Simulation summary

When (benzene)(1,3-cyclohexadiene)ruthenium adsorbed on bare RuAl(110) (coverage 1.00 per nm², intact) is calculated with rev-vdW-DF2 (remark: the same calculation in r2SCAN+rVV10 missed its lab check; partly dissociated, with a bond stretched by over 18%; at best metastable, as a reacted form is lower in r2SCAN+rVV10), the ΔE_ads (negative means binding) is -2.86 eV.

When the gas-phase silylation Al(CH3)2Cl + Si2Cl6 → Al(SiCl3)(CH3)2 + SiCl4 is calculated with transition-state theory with Eckart tunneling on PBE0-D3(BJ)//ωB97X-D3(BJ) (remark: not checked against measurements), the log₁₀ of the second-order rate constant (cm³ molecule⁻¹ s⁻¹) in the infinite-pressure limit at 100 °C is -34.3, the log₁₀ of the second-order rate constant (cm³ molecule⁻¹ s⁻¹) in the infinite-pressure limit at 200 °C is -30.3, the log₁₀ of the second-order rate constant (cm³ molecule⁻¹ s⁻¹) in the infinite-pressure limit at 300 °C is -27.7 and the log₁₀ of the second-order rate constant (cm³ molecule⁻¹ s⁻¹) in the infinite-pressure limit at 400 °C is -25.8.

When an O vacancy with added H near the interface of SiO2 on the polar faces of 4H-SiC (2.6 Å into the amorphous SiO2 from interface 1, the Si face, (0001), of 4H-SiC against SiO2) is calculated with DFT-r2SCAN (remark: one site in one model; the passivant doesn't stay bonded at the defect; this method missed its lab check), the r(Si-H) at charge 0 is 1.488 angstrom, the Si-H stretch harmonic vibrational frequency in the 0 charge state is 2179 cm^-1, the anharmonically corrected Si-H stretching frequency, q = 0 is 2109 cm^-1, the harmonic ω(Si-D) at charge state 0 is 1568 cm^-1 and the ν_anh(Si-D), charge 0 is 1531 cm^-1.

When a Zn atom (neighbours O at 1.90, 2.00, 2.01 and 2.08 Å; nearest metal Ga at 2.79 Å; 2.09 Å from the defect) at an O vacancy (charge +2; the missing O was bonded to 1 In and 2 Zn; nearest metals Zn at 2.0 Å, In at 2.0 Å, Zn at 2.1 Å, Ga at 3.5 Å and In at 3.7 Å) in amorphous indium gallium zinc oxide with an atomic ratio of In:Ga:Zn = 1:2:1 is calculated with LAK ΔSCF on r²SCAN geometries (remark: not checked against measurements; a learned potential made the glass; includes a lasting rearrangement of the glass; without the cell's charged background, about 0.2 eV higher per unit of positive charge), the core-electron binding energy shift ΔCEBE of Zn 2p from the Zn mean in the defect-free film is 0.90 eV.

We ran PBE0-D3(BJ)/SMD//B3LYP-D4 on aqueous-phase Si–Cl bond breaking by F⁻ attack on a Si(SiH3)3–Cl cluster representing silicon after halogen etching (1 further explicit water, etchant at 1 mol/L, associative path) (remark: this method missed its lab check; the change with temperature is unreliable; rough, as its top isn't a saddle; with so few waters the barrier may be far off) and found that its base-10 logarithm of the per-bond Eyring rate in s⁻¹ at 80 °C and an etchant concentration of 1 mol L⁻¹ is 7.6.

When thermal ALD of CuAl2 on Al/Cu-terminated θ-CuAl2(101) from Cu(hfac)2, then AlH3(N(CH3)3) (doses: 10 Pa for 2 s then 100 Pa for 10 s, with 5 s purges, hfac: hexafluoroacetylacetonate) is calculated with a mean-field microkinetic model on rev-vdW-DF2 (worse than guessing on published processes) (remark: this model missed its lab check; the precursor already loosens a ligand as it lands; the model has no sink for the precursor's carbon, so any that stays limits growth; saturation is unsure, as dense layers rebuild the surface; the cycles deposit an excess of the co-reactant's metal, with solid Al2O3 favoured; the co-reactant alone keeps depositing its own metal), the net growth per cycle (GPC) of Al at 100 °C is 500 atoms/nm², the net growth per cycle (GPC) of Cu at 100 °C is 0.00 atoms/nm², the net growth per cycle (GPC) of Al at 300 °C is 800000 atoms/nm², the net growth per cycle (GPC) of Cu at 300 °C is 0.011 atoms/nm², the net growth per cycle (GPC) of Al at 400 °C is 5.9e+06 atoms/nm² and the net growth per cycle (GPC) of Cu at 400 °C is 0.085 atoms/nm².

We ran DFT-PBEsol on V(Au)-mediated Sn(Au) diffusion in face-centered cubic Au (path: the lowest for long-range travel) and found that its diffusion barrier is 0.70 eV.

When the band of the antisymmetric deformation of CH3 bonded to Al (2 modes per cell) at the reacting site after the step AlMe3 → AlMe2* + Me* on bare Ru(0001) surface (1.0 nm² cell) is calculated with rev-vdW-DF2 (remark: not checked against measurements; the product may have lower forms), the infrared intensity I⊥ (per cell, field perpendicular to the surface plane) is 0.3 km/mol.